* anti-CdI2-type dititanium monoxide: DFT-PBEsol unit cell dimension a 2.954 Å, unit cell dimension c 4.728 Å, crystal density 5.194 g cm⁻³, ⟨d_NN⟩ 2.111 Å, smallest first-neighbour distance of oxygen 2.111 Å, longest O bond length in the first coordination shell 2.111 Å [experiment: a = 2.96 Å (anti-CdI2 type, 298 K), density = 5 g/cm³ (hexagonal, X-ray density)]
* elemental phosphorus, two-dimensional crystal: rev-vdW-DF2 ionization energy 5.34 eV
* W₄SSe₆Te [Cm], -0.75% biaxial strain in the (100) plane: r2SCAN+D3(BJ) unit cell dimension a 27.05 Å, lattice constant b 3.287 Å, unit cell dimension c 5.687 Å, crystal density 9.198 g cm⁻³, ⟨d_NN⟩ 2.510 Å, smallest first-neighbour distance of tungsten 2.402 Å
* B2 NiAl [Pm-3m], at 12 GPa: DFT-PBE average DOS within approximately ±0.2 eV of the Fermi level 0.387 states/eV per atom, average band velocity magnitude at E_F 7.649 10⁵ m/s
* dichromium pentafluoride [C2/c]: DFT-PBE calculated band gap 0.33 eV
* gallium aluminum oxide GaAlO₃ [Cm], -4.5% biaxial strain in the (001) plane: DFT-PBEsol (remark: doubtful) hole effective mass (harmonic mean over directions) 2.463 m0
* indium gallium aluminum oxide InGa₂AlO₆ [Cm], at 6 GPa: HSE06@PBE calculated smallest valence-to-conduction band gap at the same k-point 4.009 eV
* NaClF₂ [R3̄m]: PBE+SOC ΔE_f -1.63 eV/atom